Calculated properties

Q: What does DD-PBE0 on HSE06 geometries give for V_O in IGZO (InGaZnO4) [P2/m, monoclinic] (Ga and Zn ordered in rows, charge +1, spin 1/2, on the O site with 3 In and 1 Zn at a mean 2.12 Å, about Cs symmetry, nucleus: Ga with 5 O at 1.86 to 2.13 Å, 3.59 Å from the atom with the most spin, mean of 2 alike) (remark: this charge is never the stable one)?
A: The nuclear quadrupole coupling constant (NQCC) of gallium-69 is 15.0 MHz and the ∫(ρ↑ − ρ↓) dV over the atom's Voronoi cell is 0.005 electrons.

Task: estimate the PBEsol on r2SCAN+rVV10 geometries result for BaTiO3 (perovskite, 8 f.u. cell, 2 Bi in place of Ba, 2 Sc in place of Ti) (Cm (No. 8), single SQS cell at zero stress, a ≤ b ≤ c in the pseudocubic setting) (remark: not checked against measurements).
Answer: average a-axis dynamical effective charge of titanium 5.91 e, average Z*_bb(Ti) 5.91 e, Born effective charge along c averaged over all Ti ions 5.03 e, average a-axis dynamical effective charge of scandium 4.63 e, average Z*_bb(Sc) 4.63 e and Born effective charge along c averaged over all Sc ions 4.60 e

Q: What does ωB97X-D3(BJ) give for the transition state of the gas-phase oxidative addition RhH(CO)3 + CH3OH → RhH2(CH3O)(CO)3 (singlet path)?
A: The interatomic distance R(O-H) of the cleaving bond is 1.48 Å, the Mayer bond index of the breaking O···H bond is 0.27, the length of the forming Rh–O bond is 2.10 Å, the Mayer bond index for the forming Rh-O bond is 0.52, the length of the forming Rh–H bond is 1.59 Å and the Mayer bond index for the forming Rh-H bond is 0.63.

Task: estimate the RPBE on r2SCAN geometries result for titanium in place of an zirconium atom in amorphous Cu50Zr50 (mean value over the sites sampled) (remark: not checked against measurements; a learned potential made the glass; only 1 site gave a value).
Answer: energy of substitution with Ti and Zr chemical potentials taken from the bulk elements 0.25 eV

Q: What does ωB97X-D3(BJ) give for the Si(CH2CH3)2(CH3)2 + Zn(C2H5)2 → Si(CH2CH3)3(CH3) + Zn(C2H5)(CH3) ligand-exchange transition state in the gas phase (via the spin-singlet route)?
A: The length of the forming Zn–C bond is 2.09 Å and the Mayer bond index for the forming Zn-C bond is 0.64.

Task: estimate the HISS result for interstitial H near the HfO2/In-terminated InP(001) interface (4.3 Å into the amorphous HfO2 from interface 1, the upper cation-terminated (001) face of InP against HfO2, bonded to 1 O at charge +1, bonded to 3 Hf at charge -1) (remark: one site in one model; shallow levels aren't counted; includes a wider rearrangement of the stack).
Answer: lowest-energy charge state over the entire InP bandgap 1 e

Task: estimate the DFT (r2SCAN) result for an O atom (bonded to 2 In and 1 Ga; 3.34 Å from the defect) at an O vacancy (charge +2; the missing O was bonded to 2 In and 1 Zn; nearest metals In at 2.4 Å, Zn at 2.5 Å, In at 2.6 Å, In at 3.3 Å and In at 3.6 Å) in amorphous mixed oxide of indium, gallium and zinc in the atomic proportions 10:1:1 (remark: such values missed their lab check; a learned potential made the glass; the structure isn't a minimum in HSE06; includes a lasting rearrangement of the glass).
Answer: electric quadrupole coupling constant C_Q of the O-17 nucleus 4.87 MHz and asymmetry parameter η of the electric field gradient tensor 0.63

Q: What does DFT (r2SCAN) give for MgZnO2 (Pmc21) with In on 3.12% of the Mg sites (6.6×10²⁰ cm⁻³) (ordered alloy, periodic array of neutral dopants, at the undoped r2SCAN lattice) (remark: the same calculation in HSE06 missed its lab check)?
A: The spin-orbit-induced relative change in m*_opt of the undoped host at equivalent rigid-band electron doping is 0.0 %.

Q: What does HISS give for the oxygen vacancy with added NH near the interface of amorphous Al2O3 on β-Ga2O3(-201) (distance from interface 1 into the amorphous Al2O3: 1.1 Å) (remark: one site in one model; a lower structure may be missing; the passivant doesn't stay bonded at the defect; its depth differs with its charge; not checked against measurements)?
A: The free-radical NH binding energy (positive for binding), total charge +2 unchanged is 2.77 eV.

Q: What does PBEsol on r2SCAN geometries give for palladium in place of an ruthenium atom in amorphous Ru50Ti50 (mean value over the sites sampled) (remark: the same calculation in r2SCAN missed its lab check; a learned potential made the glass; sites were chosen for an easy hop of the host's atom)?
A: The activation energy offset from ruthenium self-diffusion by vacancy hopping (migration energy difference minus vacancy binding energy) is -0.33 eV.

Task: estimate the hybrid DFT (HSE06) result for Al on Sn's site next to F on O's site in rutile SnO2 [P42/mnm] (charge +1, spin 1/2, about Cs symmetry, nucleus: Sn with 6 O at 2.02 to 2.24 Å, 2.24 Å from the atom with the most spin) (remark: the isotropic part lacks core polarization).
Answer: smallest-magnitude principal value of the ¹¹⁹Sn hyperfine tensor 78.7 MHz, A(¹¹⁹Sn) principal value (middle in magnitude) 81.0 MHz and largest-magnitude ¹¹⁹Sn A-tensor principal component 93.8 MHz

Q: What does hybrid DFT (HSE06) give for an As vacancy close to the interface between Al2O3 and the As-terminated In0.5Ga0.5As(001) surface (In0.5Ga0.5As side of interface 1 (upper As-terminated (001) face, against Al2O3), 6.8 Å deep, coordinated by 2 Ga + 2 In) (remark: one site in one model; one charge is only metastable; this method missed its lab check; includes rebonding)?
A: The vertical transition level relative to the valence band maximum of In0.5Ga0.5As, q = 0 → -1 is 0.98 eV, the Franck-Condon relaxation energy in charge state -1 after the vertical transition from 0 is 0.31 eV, the vertical transition level relative to the valence band maximum of In0.5Ga0.5As, q = -1 → 0 is 0.34 eV, the Franck-Condon relaxation energy in charge state 0 after the vertical transition from -1 is 0.34 eV and the ΔQ between the relaxed geometries of charge states 0 and -1 is 8.3 amu^½ Å.

Task: estimate the DFT (r2SCAN) result for N replacing O near the interface of an amorphous HfO2 layer on amorphous InGa3Zn2O8 (distance from interface 1 into the amorphous InGa3Zn2O8: 0.6 Å) (remark: one site in one model; a metastable level in HSE06; the glass itself may hold the carrier; includes a wider rearrangement of the stack; an unsure charge correction; the same calculation in HSE06 missed its lab check).
Answer: E(+5/+4) − E_V, with E_V of amorphous InGa3Zn2O8 0.88 eV

Task: estimate the DFT (r2SCAN) result for an O atom (bonded to 2 In and 1 Zn; 1.75 Å from the defect) at interstitial H (charge -1; as a hydroxyl; nearest metals In at 2.6 Å, In at 2.6 Å, In at 2.7 Å, Zn at 2.9 Å and In at 2.9 Å) in non-crystalline In-Zn oxide of metal composition In:Zn = 5:1 (remark: such values missed their lab check; a learned potential made the glass; it may ionize in a larger cell; metals trap two of the electrons, and in HSE06 such forms are almost never as stable as charge +1; includes a lasting rearrangement of the glass).
Answer: electric quadrupole coupling constant C_Q of the O-17 nucleus 3.17 MHz and asymmetry parameter η of the electric field gradient tensor 0.53

Q: What does r2SCAN+rVV10//rev-vdW-DF2 give for Al(C2H5)3 on Al-terminated γ-TiAl(110) with 17.5 F nm⁻² preadsorbed (1.37 nm² of surface per periodic cell) (remark: the same calculation in rev-vdW-DF2 missed its lab check on clean surfaces; the surface itself rearranges; an adsorbed state may be short-lived; it may split as it lands; the layer has a lower arrangement that the search missed; the search may have missed a lower arrangement of the layer; may include a further rebuilding of the surface; the slab's lower magnetic state isn't used; it binds differently on the clean surface)?
A: The coverage-induced change in adsorption energy from the clean surface (positive if weaker) is 0.27 eV.

Q: What does hybrid DFT (HSE06) give for Cl on C's site next to vanadium (V, which isn't a vacancy) on Si's site in 4H-SiC [P63mc] (4H polytype, charge +1, spin 3/2, on the quasi-cubic site of C and the quasi-cubic site of Si, about Cs symmetry, nucleus: Si with 4 C at 1.88 to 1.90 Å, 5.62 Å from the atom with the most spin) (remark: the isotropic part lacks core polarization)?
A: The Fermi-contact hyperfine coupling a for silicon-29 is -28.3 MHz and the axial spin-dipolar term b of the ²⁹Si A-tensor (A∥ = a_iso + 2b) is -0.69 MHz.

Task: estimate the DFT (r2SCAN) result for Nb on Hf's site next to interstitial N in monoclinic HfO2 [P21/c] (charge 0, on the O site with 3 Hf at 2.04 to 2.14 Å).
Answer: O Bader charge (one atom, 2.9 Å from the defect center) -1.32 e, Hf Bader charge (one atom, 3.0 Å from the defect center) 2.61 e, O Bader charge (one atom, 3.2 Å from the defect center) -1.26 e, O Bader charge (one atom, 3.3 Å from the defect center) -1.29 e, average net Bader charge of 2 oxygen atoms at a distance of 3.4 Å from the defect centre -1.31 e and Hf Bader charge (one atom, 3.6 Å from the defect center) 2.66 e

Task: estimate the HISS result for the (O_N + H_i) complex in gallium nitride (GaN) (μ_tot(q = +1) = 1 μB, μ_tot(q = 0) = 0 μB, q = +1 in a metastable atomic configuration) (remark: one charge is never the lowest (negative U); the pair isn't bound at some charges; such barriers missed their lab check, and real ones can be far lower).
Answer: classical electron-capture energy barrier from the crossing of the configuration-coordinate curves, initial charge +1 0.24 eV, nonradiative electron capture barrier in the Marcus approximation, charge state +1 before capture 0.34 eV, classical barrier for hole capture at charge state 0 (configuration-coordinate diagram) 0.06 eV and Marcus barrier for hole capture in charge state 0 0.01 eV

Task: estimate the DD-r2SCAN result for the (Sn_Si + Cu_i) complex in alpha-quartz silica (lowest-energy structure taken separately for each charge) (remark: not checked against measurements).
Answer: ΔV_rel (q = +2, E_F = E_V) 12.7 Å^3 and relaxation volume in charge state +2 with the Fermi level at the conduction band minimum 54.1 Å^3

Q: What does r2SCAN on HSE06 geometries give for the (Sr_Zr + Ta_Zr) complex in m-zirconia (charge 0, spin 1/2, about C1 symmetry, nucleus: Sr with 7 O at 2.33 to 2.47 Å, part of the defect, 2.38 Å from the atom with the most spin) (remark: this charge is never the stable one; the isotropic part lacks core polarization)?
A: The isotropic HFC of ⁸⁷Sr is -21.3 MHz and the b(⁸⁷Sr) (hyperfine convention A∥ = a + 2b) is -5.34 MHz.

Task: estimate the binary-encounter-Bethe (BEB) theory on G0W0 levels//ωB97X-D3(BJ) result for gaseous PhPO3H2 (name: phenylphosphonic acid) (remark: not checked against measurements).
Answer: total ionisation cross section σ_ion for 70 eV electrons 21.5 Å², total ionisation cross section σ_ion for 100 eV electrons 21.3 Å², total ionisation cross section σ_ion for 200 eV electrons 17.4 Å², total ionisation cross section σ_ion for 500 eV electrons 10.4 Å² and total ionisation cross section σ_ion for 1000 eV electrons 6.35 Å²

Task: estimate the optB86b-vdW on r2SCAN geometries result for interstitial nickel diffusion in tungsten (W) [Pm-3n, cubic] (remark: not checked against measurements; activation energies built on it missed their lab check).
Answer: barrier to long-range 3D migration 0.59 eV

Task: estimate the G0W0@ωB97X-D3(BJ)//ωB97X-D3(BJ) result for gaseous Sn(Me-amd)2 (name: bis(N,N'-dimethylacetamidinato)tin) (remark: not checked against measurements).
Answer: negative of the energy of occupied level 20 relative to vacuum, counted from the highest, degenerate levels grouped 23.5 eV, negative of the energy of occupied level 21 relative to vacuum, counted from the highest, degenerate levels grouped 26.1 eV and negative of the energy of occupied level 22 relative to vacuum, counted from the highest, degenerate levels grouped 28.7 eV

Task: estimate the r2SCAN-D4//rev-vdW-DF2 result for solid Fe(C20H28) (C20H28 has SMILES CC(C)(C)C([c-]1cccc1)C([c-]1cccc1)C(C)(C)C) (molecular crystal, space group C2, 3 formula units per primitive cell, an ordered model of a disordered crystal) (remark: the same calculation in rev-vdW-DF2 missed its lab check on differences between like compounds).
Answer: electronic sublimation energy (no vibrational corrections) 99.4 kJ mol⁻¹, heat of sublimation at 298 K (approximated as static energy − 2RT) 94.4 kJ mol⁻¹ and van der Waals (D4) contribution to the static-lattice sublimation energy 70.3 kJ mol⁻¹

Q: What does TASK give for interstitial O near the interface of SiO2 on the polar faces of Al0.25Ga0.75N (0.4 Å into the amorphous SiO2 from interface 2, the N face, (000-1), of Al0.25Ga0.75N against SiO2, bonded to 1 N + 1 Si at charge +1, bonded to 1 Al + 1 Ga + 1 Si at charge -2) (remark: one site in one model; includes a wider rearrangement of the stack; the same calculation in HSE06 missed its lab check)?
A: The U_eff (q = 0) is 1.56 eV.

Experiment gives Si (Fd-3m) a defect level below the conduction band of 0.24 eV (for Ir, acceptor, substitutional, DLTS).
Q: What does hybrid DFT (HSE06) give for Ir on Si's site in diamond cubic Si [Fd-3m] (net spin 1 μB at charge 0 and 0 μB at charge -1)?
A: The (0/−) acceptor level above the valence band is 0.93 eV and the (0/−) acceptor level below the conduction band is 0.21 eV.

Q: What does transition-state theory on PBEsol with r2SCAN+rVV10's prefactor give for an isolated Zn adatom at the B-type step (triangular microfacet) on Ir(111) (remark: the same calculation in r2SCAN+rVV10 missed its lab check on barriers)?
A: The hopping rate per path for step descent at 25 °C is 3.7e+08 s⁻¹, the hopping rate per path for step descent at 100 °C is 2.2e+09 s⁻¹, the hopping rate per path for step descent at 250 °C is 1.6e+10 s⁻¹ and the hopping rate per path for step descent at 400 °C is 5e+10 s⁻¹.

Task: estimate the CCSD(T)//ωB97X-D3(BJ) result for the gas-phase dissociative ionization e⁻ + PMe2(tBu) → PMe(tBu)⁺ + CH3 + 2 e⁻ (remark: not checked against measurements).
Answer: thermochemical reaction threshold ΔE(0 K) 10.48 eV

Q: What does RPBE//r2SCAN+rVV10 give for the reaction O-H* + Si2Cl6 → O-Si(SiCl3)Cl2* + HCl (first ligand exchange; SiCl3 = trichlorosilyl) on anatase TiO2(001) ALD starting surface with 4.7 terminal hydroxyls (OH) per nm² (cell cross-section 1.28 nm² parallel to the surface) (remark: not checked against measurements)?
A: The E(separated products, best site found) − E(separated reactants) is 0.28 eV.

Q: What does r2SCAN on r2SCAN+rVV10 geometries give for one H2 molecule in non-crystalline LaAlO3 (remark: not checked against measurements; a learned potential made the glass; in some cells a lower site may be missing, or a structure isn't fully relaxed)?
A: The solution energy E_sol at the lowest-energy site (gas-phase reference, negative = bound, median over 5 simulation cells) is 0.11 eV.

Task: estimate the optB88-vdW//rev-vdW-DF2 result for the elementary step Mo(PF3)4* + * → Mo(PF3)3* + PF3* on Si-terminated Mo5Si3(110) (remark: the same calculation in rev-vdW-DF2 missed its lab check; no saddle was found on the path).
Answer: maximum energy along the proposed reaction path, relative to the adsorbed reactant 0.85 eV

Task: estimate the transition-state theory with Eckart tunneling on r2SCAN-D4//ωB97X-D3(BJ) result for the gas-phase ligand exchange Pt(MeCp)(CH3)3 + SiH(CH3)3 → PtH(MeCp)(CH3)2 + Si(CH3)4 (remark: not checked against measurements; part of the path wasn't followed, so the barrier may be higher; a far lower saddle may exist; another path may be far faster).
Answer: common logarithm of the high-pressure limiting rate coefficient in cm³ molecule⁻¹ s⁻¹ at 100 °C -39.7, common logarithm of the high-pressure limiting rate coefficient in cm³ molecule⁻¹ s⁻¹ at 200 °C -34.7, common logarithm of the high-pressure limiting rate coefficient in cm³ molecule⁻¹ s⁻¹ at 300 °C -31.5 and common logarithm of the high-pressure limiting rate coefficient in cm³ molecule⁻¹ s⁻¹ at 400 °C -29.2